DFT results

| Compound | Space group | Case | Method | Result |
|---|---|---|---|---|
| Mn2AlGa | P4/mmm | - | r²SCAN | average DOS within approximately ±0.2 eV of the Fermi level 0.451 states/eV per atom; mean carrier speed at the Fermi energy 5.650 10⁵ m/s; spin polarisation of the electronic states near the Fermi level -37.08 %; modulus of rigidity (Hill average) 87.54 GPa; E_VRH 210.9 GPa; C11 218.4 GPa |
| trigonal Mg2Al2S3Te2 | P-3m1 | - | rev-vdW-DF2 | electron band mass 0.34 m0 |
| tetragonal Hf2CrRh | P4/mmm | with the lattice vectors of Ti2CrRh | LDA (VWN) | average DOS within approximately ±0.2 eV of the Fermi level 0.722 states/eV per atom; mean carrier speed at the Fermi energy 3.589 10⁵ m/s |
| trigonal ordered GaSe0.5S0.5 | P-3m1 | - | DFT-LDA | min. optical phonon freq. at Γ (imag. as negative) 16.56 1/cm |
| orthorhombic ordered SnCd3Se3Te0.5S0.5 | Imm2 | - | PET-OMat-S (machine-learned potential) | min. optical phonon freq. at Γ (imag. as negative) -37.86 1/cm |
| monoclinic BaSrPt2Ga3 | Cm | - | PET-OMat-S (machine-learned potential) | modulus of rigidity (Hill average) 22.66 GPa; E_VRH 60.74 GPa; Voigt-Reuss-Hill Poisson ratio ν_VRH 0.340; polycrystalline longitudinal elastic wave velocity vl 3.356 km/s; shear sound speed (polycrystalline) 1.652 km/s; Debye characteristic temperature from elastic data 192.7 K |
| rhombohedral Ti2InN | R3m | (11-20) plane strained biaxially by -3% | r²SCAN | atomic volume 13.8 Å³/atom |
| tetragonal Sr2Pd4As3Pb | P-4m2 | biaxially strained by -2.25% in the (110) plane, cell otherwise fixed | r²SCAN | theoretical band gap 0.00 eV |